Simulation summary

Q: What does one-shot HSE06 on r²SCAN+rVV10 orbitals and geometries give for a free-standing (001) slab of polar orthorhombic (Pca21) Hf0.5Zr0.5O2 with 6 cation layers (polar axis c, Hf and Zr in alternate planes, 1×2 cell, with 2 × (OH⁻ added on the positive face and H⁺ added on the negative face), doped with 1 Ce for Hf per 53 Å² cell, dopants in the outermost cation layer at the polarization's positive face) (remark: the same calculation in r2SCAN+rVV10 missed its lab check)?
A: The ΔE_seg(Ce) relative to the middle of the film, < 0 if favorable is -0.685 eV per Ce.